First-principles data

Compound; Method; Remark; Result
EI fragmentation RuF(NH₂) + e⁻ → [NH₂]⁺ + RuF + 2e⁻ (gas phase); ωB97M-V//ωB97X-D3(BJ); not checked against measurements; thermochemical threshold at 0 K 14.31 eV
gas-phase dissociation TiMeCl3 → TiCl3 + CH3; B2GP-PLYP-D3(BJ)//ωB97X-D3(BJ); not checked against measurements; ΔE_diss(0 K) 2.31 eV